Calculated properties

- O9Pb3Ti2Zr [P-3m1]: MACE-MPA-0 (machine-learned potential) average volume per atom 13.5 Å³/atom
- LiInC12 [P6/mmm]: GFN1-xTB (tight binding) (remark: without LO-TO splitting) top zone-centre optical mode 1420 1/cm
- N7Sc4Y3 [R-3m], R-3m chemical order, 43% hetero-pairs: optB88-vdW (remark: doubtful: it includes the strain energy of another functional's geometry) ΔE relative to the R3m configuration -1.238 meV per atom
- C2HfSi [P3m1]: GGA-PBE lattice constant a 3.332 Å, unit-cell parameter c 11.03 Å, density ρ 7.219 g/cc, average nearest-neighbour interatomic distance 1.984 Å
- YInGa2O6 [R3]: GGA-PBEsol arithmetic mean of the Voigt and Reuss shear moduli 66.90 GPa, VRH Young's modulus 178.2 GPa, elastic constant C11 301.6 GPa, elastic constant C12 162.4 GPa, elastic constant C13 117.7 GPa
- germanium telluride, 2D sheet: r2SCAN meta-GGA ionization potential 4.33 eV
- Al2AsGaSb2 [Pm], +0.75% shear deformation between [010] and [100]: PW91 hole eff. mass (directional harmonic avg.) 0.260 m₀, elastic strain energy 0.196 meV per atom, τ_shear 0.297 GPa
- Cu3TaS4 [P-43m], on the lattice of Cu3TaSe4: PBE0 calculated lowest direct band-gap energy E_dir 4.240 eV